DFT results

Formula  Case  Theory  Remark  Change in ideal cleavage energy per impurity atom with the impurity staying on graphene (Rice–Wang, negative if weakening) [eV]
Zn at the coincidence interface of Ru(0001) with two sheets of graphene  one solute atom per 0.82 nm², matched at 13:16 surface cells, rotated by 13.9°, graphene strained by -1% and -1%  RPBE+D4  the same calculation in r2SCAN missed its lab check; an idealized interface, with no sites tried inside the graphene; its dispersion energy is unsure; its electronic state is unsure  1.73